HSE03 predicts that Pd7Sn3 (C2/m) ((001) plane strained biaxially by +3%) has a computed band gap of 0.00 eV.
DFT-LDA gives Ca2MnO3 (Immm) a computed band gap of 1.28 eV.
HSE gives HfZrPtSe6 (Cm) a computed band gap of 1.22 eV.
HSE gives Al7P5Sb2 (R3m) a computed band gap of 0.80 eV.
HSE gives Hf7ZrC2N2 (Pmm2) a computed band gap of 0.00 eV.
HSE predicts that GeBiTe3 (P21/m) has a computed band gap of 0.00 eV.
PBEsol+DMFT gives Pd6NiBi (P4/mmm) (under uniaxial strain of +2% in the [001] direction, other dimensions fixed) a computed band gap of 0.00 eV.
SCAN0 gives Mg2Pb2P3As (C2) a computed band gap of 1.75 eV.
HSE12s predicts that In2HfBr2I4 (C2/m) ((100) plane strained biaxially by -3%) has a computed band gap of 2.59 eV.
r²SCAN+D3(BJ) predicts that InAlPAs (P3m1) has a computed band gap of 1.37 eV.
rVV10 gives C7H8N4S (P21) ((001) plane strained biaxially by -1%) a computed band gap of 2.42 eV.
GGA-PBEsol gives YZnSbO (P4/nmm) a computed band gap of 0.17 eV.
r²SCAN gives PuGa (Pm-3m) a computed band gap of 0.00 eV.
HSE gives RuIn2 (Fddd) a computed band gap of 0.00 eV.
GGA-PBEsol gives Hf3TaP4 (P3m1) a computed band gap of 0.00 eV.
GLLB-SC predicts that BaSrZnP2 (Cmc21) has a computed band gap of 1.59 eV.
MN12-SX gives MgCd2Te3 (Cc) a computed band gap of 2.08 eV.
HSE predicts that LaF3 (P63/m) has a computed band gap of 9.93 eV. Experimentally, LaF3 (P-3c1) has a band gap of 9.7 eV.
WC gives Ag2Cr3TaS8 (R-3m) (magnetic ordering: UUD) a computed band gap of 0.00 eV.
r²SCAN gives Ta8Nb3 (C2/m) ((001) plane strained biaxially by -2%) a computed band gap of 0.00 eV.
PBEsol+U gives MgMnF6 (Fm-3m) (all spins aligned parallel) a computed band gap of 2.56 eV.
HSE predicts that IrCu4Al2 (R-3m) has a computed band gap of 0.00 eV.
GGA-PBEsol gives Zr2TiPt4Si4 (Immm) (under uniaxial strain of +2.4% in the [010] direction, other dimensions fixed) a computed band gap of 0.00 eV.
PBEsol+DMFT predicts that Ag2Cu2O3 (I41/amd) (at 6 GPa) has a computed band gap of 1.90 eV. As measured, Ag2Cu2O3 (I41/amd) has an optical gap of 2.2 eV (direct, RF magnetron sputtered film).
SCAN predicts that Ba2LiAg3Sn4 (P-4m2) has a computed band gap of 0.00 eV.
HSE predicts that NaLa2TaO6 (P21/c) ((100) plane strained biaxially by +1.6%) has a computed band gap of 5.58 eV.
r²SCAN gives Ta2MoSiC4 (P3m1) a computed band gap of 0.00 eV.
HSE gives Mg2WN3 (C2/c) a computed band gap of 0.00 eV.
HSE06+D3 gives C6H3F3 (C2/c) (pressure: 1 GPa) a computed band gap of 5.55 eV.
M06-SX gives 15R-ZnS (+1.5% uniaxial strain parallel to [0001]) a computed band gap of 3.37 eV. In experiments on unstrained ZnS (zincblende, F-43m), the band gap is 3.68 eV (300 K).
optB86b-vdW predicts that TaGe2 (P6222) has a computed band gap of 0.00 eV. Experimentally, it has a band gap of 0 eV (C40, a metal, no gap).
HSE06+D3 gives PbF4 (C2/c) a computed band gap of 3.45 eV.